DFT results

single Ga impurity atom in glassy SiOₓ with x = 1.5, charge +1, Fermi level at mid-gap, mean over cells' lowest sites by HSE06 on r2SCAN geometries (remark: not checked against measurements; the glass is a bond-switching model) => solution energy (against a free Ga atom) -0.98 eV
adsorbed CH3CH2CH2CH3 on Ru(10-15) by r2SCAN+rVV10//rev-vdW-DF2 (remark: the same calculation in rev-vdW-DF2 missed its lab check) => adsorption energy (negative if bound) -1.07 eV, formation energy (against CH4(g) and H2(g)) 1.14 eV
amorphous InGaZnO_x (In/Ga/Zn molar ratio 1/4/1), Ga atom (neighbours O at 1.83, 1.85 and 1.86 Å; H at 1.70 Å; nearest metal Ga at 2.99 Å; 1.7 Å from the defect) at an O vacancy holding one H (charge +1; as H on metal; the missing O was bonded to 1 In and 2 Ga; nearest metals Ga at 1.7 Å, Ga at 1.9 Å, In at 2.2 Å, Ga at 3.4 Å and In at 3.4 Å) by r2SCAN meta-GGA (remark: not checked against measurements; a learned potential made the glass; without the cell's charged background, about 0.2 eV higher per unit of positive charge; with the core hole its sign may differ) => initial-state Ga 1s binding-energy shift (relative to its element's mean in the defect-free film) 0.85 eV, initial-state Ga 1s binding-energy shift (relative to the same atom without the defect) 0.67 eV
silicon dangling bond with two N neighbors and one O neighbor, near the interface between Si(001) and Si2N2O, 3.4 Å into the amorphous Si2N2O from interface 2, total charge 0, reaction: Si-H + NH3 → Si-NH2 + H2 by HISS + transition-state theory with a kT/h prefactor (remark: one path at one site in one model; the bonds that change differ from those named; not checked against measurements) => log10 of the zero-point-corrected forward rate per second (at 125 °C) -18.4, log10 of the zero-point-corrected forward rate per second (at 400 °C) -5.4, log10 of the zero-point-corrected reverse rate per second (at 125 °C) -1.5, log10 of the zero-point-corrected reverse rate per second (at 400 °C) 4.6
gaseous SnBrI⁻, doublet, anion of: bromoiodotin by ωB97X-D3(BJ) => Sn-Br distance 2.621 Å, Sn-I distance 2.801 Å, Br-Sn-I angle 97 degrees
gas-phase reaction Ti(OMe)4(NH3) → Ti(OMe)4 + NH3 by ωB97M(2)//PBE0-D3(BJ) (remark: not checked against measurements) => bond dissociation enthalpy at 298 K 44.0 kJ/mol
a-InGaZnO4 at a low density of 5.53 g/cm³, O atom (bonded to 2 In and 2 Zn; 2.51 Å from the defect) at interstitial H (charge -1; as H on metal; nearest metals Zn at 1.7 Å, In at 1.9 Å, Zn at 3.0 Å, Ga at 3.3 Å and Ga at 3.5 Å) by r2SCAN meta-GGA (remark: not checked against measurements; a learned potential made the glass; usually not the lowest form at this charge; without the cell's charged background, about 0.2 eV higher per unit of positive charge; with the core hole its sign may differ) => initial-state O 1s binding-energy shift (relative to its element's mean in the defect-free film) -0.42 eV, initial-state O 1s binding-energy shift (relative to the same atom without the defect) -0.51 eV
gas-phase reaction Ti(C5Me5)(NMe2)3 → Ti(C5Me5)(NMe2)2 + NMe2 by ωB97M-V//PBE0-D3(BJ) (remark: not checked against measurements) => bond dissociation enthalpy at 298 K 252.4 kJ/mol, Gibbs energy of reaction at 298 K and 1 bar 187 kJ/mol, Gibbs energy of reaction at 500 K and 1 bar 144 kJ/mol, Gibbs energy of reaction at 700 K and 1 bar 103 kJ/mol
amorphous Si3N4 with 4.3 NH2 and 4.3 NH per nm², reaction N-H* + Ru(EtCp)2 → N-Ru(EtCp)* + EtCpH (Ru(EtCp)2 = bis(ethylcyclopentadienyl)ruthenium) at a full inhibitor layer of CF3COOH (bound by CF3COOH + NH2* → C2O2F3* + NH3; 3.4 per nm²), 1.16 nm² cell, gas at 10 Pa by transition-state theory on ωB97M-V//r2SCAN+rVV10 (remark: not checked against measurements; its edge-sharing tetrahedra may be unusually reactive; one patch of a glass that a learned potential made; the slab has a lower form; with estimated vibrations) => Arrhenius activation energy of the reaction from the adsorbed state (250 °C) 4.19 eV, log10 of the rate constant of the reaction from the adsorbed state in s⁻¹ (250 °C) -27.4, log10 of the reverse rate constant in s⁻¹ (250 °C) 1.8, log10 of the rate constant of desorption of the gaseous product in s⁻¹ (250 °C) 12.2, log10 of the reaction probability per collision (250 °C) -38.8
wurtzite GaN (P63mc), Mg substituting for Ga paired with B substituting for Ga (MgGa–BGa), charge -1, atom: Mg with 4 N at 2.02 to 2.09 Å, part of the defect by r2SCAN meta-GGA => Bader charge of Mg (ground state) 1.62 e
V_O defect in amorphous In-Ga-Zn oxide, In/Ga/Zn = 1/3/2, mean over sites by HISS (remark: a learned potential made the glass; not checked against measurements; in r2SCAN it would probably ionise first at most sites; a larger cell would probably lower r2SCAN's barrier at some sites) => lowest single-hop barrier (charge 0, the vacancy moves) 1.54 eV
Si–O bond cleavage by HCl in the low-k organosilicate cluster model Si(CH3)(OH)2-OSiH3 in aqueous solution, 3 further explicit waters, etchant at 1 mol/L, its parts already together, an alternative to the lowest path found, direct path with no adduct by ωB97M-V/C-PCM//B3LYP-D4 (remark: this method missed its lab check) => Gibbs energy barrier at 25 °C (largest rise from the reactants or any minimum reached first) 89.9 kJ/mol
Si-I, substitutional Al paired with substitutional Al (AlSi–AlSi), in its lowest form at each charge by DD-r2SCAN (remark: the pair may not be bound) => relaxation volume (charge -2, Fermi level at the valence band top) 10.8 Å³, relaxation volume (charge -2, Fermi level at the conduction band bottom) 16.3 Å³, slope of the formation energy with tensile biaxial strain in the (001) plane (charge -2, Fermi level at the valence band top) -84 meV/%, slope of the formation energy with tensile strain under uniaxial stress along [110] (charge -2, Fermi level at the valence band top) -40 meV/%
cubic CdS (F-43m), extrinsic-type stacking fault on the (111) plane by LDA on r2SCAN geometries (remark: not checked against measurements) => fault energy -4.6 mJ/m²
cubic C (Fd-3m), substitutional Os (OsC), in its lowest form at each charge by HSE06 hybrid DFT => change in formation energy at a hydrostatic volume change of -1.5% (charge +1, Fermi level at the valence band top) 611 meV, change in formation energy at a hydrostatic volume change of +1.5% (charge +1, Fermi level at the valence band top) -594 meV, change in formation energy at -2% biaxial strain in the (001) plane in the most favourable orientation (charge +1, Fermi level at the valence band top) 1448 meV, change in formation energy at +2% biaxial strain in the (001) plane in the most favourable orientation (charge +1, Fermi level at the valence band top) -1199 meV, change in formation energy at -1% strain under uniaxial stress along [110] in the most favourable orientation (charge +1, Fermi level at the valence band top) 367 meV, change in formation energy at +1% strain under uniaxial stress along [110] in the most favourable orientation (charge +1, Fermi level at the valence band top) -300 meV
Ti3AlC (Pm-3m), r2SCAN structure by PBEsol + Boltzmann transport with a constant mean free path (remark: the same calculation in r2SCAN missed its lab check; the lattice has imaginary phonons at 295 K in one or more functionals) => ordinary weak-field Hall coefficient at 295 K (negative if electron-like) 2.13 ×10⁻¹⁰ m³/C